Computed values

| Compound | System | Functional | Longest O–C bond in the adsorbed species [Å] | Intra-adsorbate C–H bond length [Å] | Intra-adsorbate O–H bond length [Å] |
|---|---|---|---|---|---|
| HCOOH adsorbed on Ir(111) precovered with 1.9 (EtCp) per nm² | 1.61 nm² cell | rev-vdW-DF2 | 1.33 | 1.11 | 1.01 |